Calculated properties

crystal; space group; case; method; result
V3BO6; Pnma; (001) surface plane; DFT-r2SCAN; surface formation energy 1.69 J m⁻²
InAlSeS2; Cmc2_1; -; a photodiode's simulation (drift-diffusion, with HSE06's gap and AMSET on r²SCAN's bands); "photodiode 3 dB bandwidth 4.64 GHz; bandwidth-efficiency product 4.64 GHz; saturation current density J_sat 275.3 A/cm²; QE at 193 nm 100 %"
CsLiZnSe2; I-4m2; -; DFT-r2SCAN; "mass per unit volume 4.63 g cm⁻³; energy relative to the most stable decomposition products -40 meV per atom"
La3GaO6; Cmc2_1; (110) surface plane; DFT-r2SCAN; surface formation energy 0.87 J m⁻²
Y2SiTe; R-3m; -; DFT-r2SCAN; "mass per unit volume 5.02 g cm⁻³; energy relative to the most stable decomposition products 11 meV per atom; cohesive energy 5.09 eV per atom; DOS(EF) 0.11 per eV per atom"
YAgO2; P6_3/mmc; -; DFT-r2SCAN; magnetic moment 0.00 μ_B/atom
Heusler MgPd2Sb; -; (210) surface plane; DFT-r2SCAN; work function Φ 4.29 eV
Sc7Cu2Te2; Imm2; -; DFT-r2SCAN; ΔHf -0.59 eV per atom